Computed values

ωB97X-D3(BJ) gives the TS of the ligand exchange WOF4(g) + Ga(CH3)3(g) → WO(CH3)F3(g) + Ga(CH3)2F(g) (singlet path) a bond-forming Ga···F distance of 1.82 Å and a BO_Mayer(Ga–F) of the forming bond of 0.75.
ωB97X-D3(BJ) gives the product complex of the gas-phase ligand exchange IrF6 + Ga(CH3)3 → Ir(CH3)F5 + Ga(CH3)2F (quartet) a distance between the Ga and F atoms that become bonded in the reaction of 1.76 Å and a Ga-F Mayer bond order (bond formed by the reaction) of 0.99.